{"formula": "NiIrPt4Al8", "sg": "P2/m", "xc": "optPBE-vdW", "formation energy [eV/atom]": -0.94}